First-principles data

crystal  symmetry  system  functional  remark  result  experiment
monoclinic In4AlAs5  Cm  -  vdW-DF-C09  doubtful: the gap is so narrow that the bands may be crossed or inverted  computed band gap 0.1 eV  -
PtPd2Ag3  P-3m1  neutral Ag-on-Pt antisite, 36-atom cell  DFT-PBEsol  -  density of states within about 0.4 eV of the Fermi level 0.619 states/eV per atom  -
AuAg4Sn  -  (010)-oriented slab, about 9 Å thick (on the ordered crystal's own axes), with Ga for the outermost Sn  DFT-PBEsol  -  mean distance to the nearest neighbour 2.746 Å; height between the outermost atoms 7.459 Å; distance from a replaced site to the nearest atom of the rest of the film 2.651 Å  -
TaNi  P63/mmc  Ag substituting for Ni, 1 in 18  TM  doubtful: it includes the strain energy of another functional's geometry  substitution energy 1.8 eV  -
TiCoAgAl  P4mm  -  PET-OMat-S (machine-learned potential)  -  shear modulus (Hill average) 53.61 GPa; Young's modulus (Hill average) 140.4 GPa; elastic constant C11 172.3 GPa; elastic constant C12 93.26 GPa; elastic constant C13 99.91 GPa; elastic constant C33 174.4 GPa  -
CaYSeS  R3m  neutral Se vacancy, 28-atom cell, from the pure elements  PET-OMat-S (machine-learned potential)  -  defect formation energy 4.4 eV  -
cubic RbKMnF6  F-43m  (110) face, 8.8 Å film  DFT-r2SCAN  -  largest spin moment on one atom 2.569 μB  -
chalcopyrite ZnSnP2  -  point defect Br_P, 1 in 16  DFT-HSE06  doubtful: this method may have relaxed the cell to another structure than the given one  substitution energy 1.1 eV  -
2H-ZnSe  -  point defect Fe_Zn, 25% Fe  r²SCAN+rVV10  -  net spin moment of the cell 4 μB; largest spin moment on one atom 3.502 μB  -
LuSn2  Cmcm  -  DFT-r2SCAN  -  lattice constant a 4.332 Å; lattice constant b 16.18 Å; lattice constant c 4.282 Å; density 9.124 g/cm³; mean distance to the nearest neighbour 3.037 Å; shortest distance between two atoms 2.964 Å  -
orthorhombic HfZr2  Cmcm  (001) face, 5.1 Å film  DFT-PBEsol  -  work function 4.1 eV  -
trigonal RbGeVCl6  P312  (11-20) face, 6.5 Å film  HLE16  -  electron affinity 6.8 eV  -
tetragonal Mg3Cd3Zn2Se8  P-4  point defect In_Cd (site 2 of 2), 1 in 6  DFT-HSE06  -  computed widest gap near the Fermi level 2.030 eV; computed gap between filled and empty levels 0.000 eV  -
monoclinic Ca3Ag7Zn2  C2/m  point defect V_Zn^{×}, 36-atom cell  DFT-r2SCAN  -  density of states within about 0.4 eV of the Fermi level 0.451 states/eV per atom  -
rhombohedral Li4OsH6  R-3c  point defect Rh_Os, 1 in 4  DFT-HSE06  doubtful  net spin moment of the cell 0.250 μB; largest spin moment on one atom 0.091 μB  -
monoclinic ZrPdGe  P21/m  -  OFR2  -  computed band gap 0.0 eV  -
PdTe  R3m  -  DFT-PBEsol  -  density of states within about 0.2 eV of the Fermi level 0.440 states/eV per atom  -
rhombohedral CdInSbS  R3m  point defect Cu_Cd, 1 in 7  DFT-r2SCAN  doubtful  substitution energy 1.2 eV  -
Zn2TiO4  P4322  -  SCAN+rVV10  -  computed widest gap near the Fermi level 2.781 eV; computed gap between filled and empty levels 2.781 eV  Zn2TiO4 (cubic inverse spinel, Fd-3m): optical gap = 3.56 eV (direct Tauc plot, phase assigned within multiphase powder, diffuse reflectance Tauc plot)
rhombohedral Al7P2As3Sb2  R3m  point defect Si_P (site 2 of 2), 1 in 8  optPBE-vdW  doubtful: it includes the strain energy of another functional's geometry  substitution energy 1.6 eV  -
tetragonal BaLaBi  I4/mmm  (100) face, 9.9 Å film  DFT-HSE06  -  density of states within about 0.2 eV of the Fermi level 0.921 states/eV per atom  -
tetragonal Mg2Sc2Ir4B  I4/mmm  (101) face, 9.4 Å film  HSE12s  -  work function 4.0 eV  -
monoclinic Sn5Te6  C2/m  point defect In_Sn (site 1 of 3), 1 in 15  DFT-HSE06  doubtful: it includes the strain energy of another functional's geometry  substitution energy -0.4 eV  -
monoclinic Sr2Bi2O2Te3  C2/m  -  MACE-MPA-0+D3(BJ) (machine-learned potential)  -  energy of formation -1.5 eV per atom  -